We ran PET-OMat-S (machine-learned potential) on Ni3Cu7 in C2/m (+1% (010) biaxial strain) and found that its elastic strain energy is 0.962 meV/atom and its avg. in-plane stress (+ = tension) is 1.342 GPa.